First-principles data

[r2SCAN+rVV10] α-cristobalite SiO₂(101) surface with 4.9 single silanol groups/nm², reaction O-SiH2(NEt2)* + H → O-SiH2(NEtCHMe)* + H2 (hydrogen abstraction by a radical; following O-H* + SiH2(NEt2)2 → O-SiH2(NEt2)* + HNEt2; the grafted Si is bonded to one O of the surface), 1.63 nm² surface cell (remark: not checked against measurements): barrier height ΔE‡ referenced to the adsorbed reactant state = 0.02 eV, ΔE‡ relative to separated reactants = -0.05 eV, reverse activation barrier Ea,r with respect to the adsorbed products = 0.54 eV, overall barrier for reaction and desorption, taken as the largest uphill energy difference from any earlier to any later state = 0.04 eV
[rev-vdW-DF2//r2SCAN+rVV10] otherwise uncovered silicon (001) surface with 2×1 periodicity, reaction SH* → S* + H* (decomposition of an adsorbed fragment; the group's H moves to a surface Si atom that is two bonds from its site, and its S atom bonds to a surface Si atom that is two bonds from its site) at the two atoms of one dimer (Si-SH and Si-H), surface cell area 2.36 nm² (remark: r2SCAN+rVV10 missed its lab check on barriers; a spin crossing wasn't calculated): barrier height with respect to the start of the path = 0.66 eV
[r2SCAN+rVV10] a-Si₃N₄ slab terminated by NH₂ (4.3 nm⁻²) and NH (4.3 nm⁻²), reaction APTES → SiC9H23NO3* (in which the surface's N-Si bond parts; APTES = (3-aminopropyl)triethoxysilane), 1.16 nm² surface unit cell (remark: this method missed its lab check on barriers; crowded by its periodic images; its edge-sharing tetrahedra may be unusually reactive; one patch of a glass that a learned potential made; the slab has a lower form): transition-state energy relative to the adsorbed state = 1.49 eV
[rev-vdW-DF2//r2SCAN+rVV10] Ge(110) surface with H termination, reaction BCl3(g) + H* → BCl2* + HCl(g) (exchange with a surface group; the two bonds swap partners) at a surface Ge atom, surface cell area 1.36 nm² (remark: not checked against measurements): forward reaction barrier from the adsorbed state = 1.60 eV, apparent activation energy (TS relative to the separated reactants) = 1.33 eV, Eb,rev referenced to the adsorbed products = 0.77 eV, energetic span of the reaction path, desorption included (largest rise from any state to a later one) = 1.60 eV